## pyrochlore lanthanum dititanate, (110) surface plane
r²SCAN+rVV10 results
surface energy γ: 1.62 J/m²

## tetragonal MnSn2O6 (P4_2/mnm, no. 136), start: r²SCAN
spin-polarised G0W0@r²SCAN (with r²SCAN+U's spin-orbit coupling added) results
r2SCAN+G0W0 band gap with SOC: 2.98 eV
conduction band edge spin splitting (r2SCAN+G0W0 with SOC): 0.31 eV
E(lowest empty d) − E_CBM (G₀W₀/r²SCAN + SOC): 0.00 eV

## rhombohedral Pd12Cu6Sb (R-3, no. 148), (21-31) surface plane
DFT-r2SCAN results
surface energy γ: 1.50 J/m²

## Sr8Al7 (P213), interstitial Zn
DFT-r2SCAN results
binding energy of an extra zinc atom to the host lattice: 0.17 eV
voltage on addition of one Zn atom: 0.09 V
volume change on inserting one Zn atom: -2.3 Å³
change in total magnetization of the cell upon insertion of one Zn atom: -1.39 Bohr magnetons

## orthorhombic ytterbium dibromide (YbBr2) (Pbca, no. 61), (111) surface plane
DFT-r2SCAN results
surface energy γ: 0.26 J/m²

## AgTi8O12(SO4)7 (P1)
DFT-r2SCAN results
bulk elastic modulus: 54 GPa

## triclinic Fe2GeO5 (P-1, no. 2)
DFT-r2SCAN results
cell volume per atom: 11.0 Å³ per atom

## monoclinic Li3GdBr6 (C2, no. 5), (22-1) surface plane
r²SCAN+rVV10 results
surface energy γ: 0.25 J/m²

## rhombohedral Ba4HfO6 (R-3c, no. 167)
DFT-HSE06 results
calculated Eg^dir: 4.51 eV
calculated electronic band gap Eg with SOC included: 4.50 eV
theoretical density: 6.81 g/cm^3
energy above the convex hull of competing phases: 57 meV per atom

## tetragonal LaMn2Si2 (I4/mmm, no. 139)
DFT-PBEsol results
modulus of rigidity: 65 GPa
elastic modulus: 166 GPa

## monoclinic ordered CaSnAs1.5P0.5 (C2, no. 5)
r²SCAN+rVV10 results
theoretical density: 4.23 g/cm^3
energy above the convex hull of competing phases: 138 meV per atom
E_coh: 3.62 eV/atom

## orthorhombic MoCrB2 (Amm2, no. 38)
DFT-r2SCAN results
ΔHf: -0.44 eV/atom

## Al2AsP (P-4m2), interstitial F
r²SCAN, against HSE06's band edges results
donor energy level below the bottom of the conduction band: 1.54 eV
acceptor level above the VBM: 0.38 eV
ionisation energy of the defect's deepest level with respect to the closer band edge: 0.38 eV

## SrMnSi2 (Cmcm)
DFT-r2SCAN results
modulus of rigidity: 51 GPa
elastic modulus: 121 GPa

## cubic Ag3Sn2Si3P6 (I-43m, no. 217)
r²SCAN+rVV10 results
bulk elastic modulus: 80 GPa

## tetragonal GeVO4 (I4_1md, no. 109)
r²SCAN+U results
max. atomic moment: 0.82 Bohr magnetons
net magnetization: 0.00 T
magnetic energy difference ΔE = E_other − EFM (lowest-energy other order): -2 meV per magnetic atom

## Ti11O18 (P1), (101) surface
DFT-r2SCAN results
surface energy γ: 1.20 J/m²

## 3C-SiC (F-43m), interstitial Cu
a hydrogen-like model (on r²SCAN's band mass) results
remark: a hydrogen-like estimate
donor energy level below the bottom of the conduction band: 0.04 eV
ionisation energy of the defect's deepest level with respect to the closer band edge: 0.04 eV

## orthorhombic Ru5Si3 (Pbam, no. 55)
DFT-r2SCAN results
modulus of rigidity: 123 GPa
elastic modulus: 319 GPa

## monoclinic ZnMnSi2O6 (C2/c, no. 15), (010) surface plane
r²SCAN+U results
VBM depth below vacuum: 5.88 eV

## tetragonal Zn2SiSe4 (I-42m, no. 121), neutral Zn vacancy, Zn-rich
r²SCAN+rVV10 results
formation enthalpy: 3.53 eV

## monoclinic Er2RhGa3 (Cm, no. 8)
r²SCAN+rVV10 results
bulk elastic modulus: 103 GPa

## orthorhombic Ir3B2 (Fdd2, no. 43), dilute-limit As incorporation
DFT-r2SCAN results
E_sol(As_B): 1.23 eV
ΔH_sol(As on B site) at saturation: 2.06 eV
relaxation volume of As on the B site: 10.8 Å³

## tetragonal Mg8Ga16Si7CAs32 (I-42m, no. 121), (103) surface plane
DFT-r2SCAN results
surface energy γ: 0.79 J/m²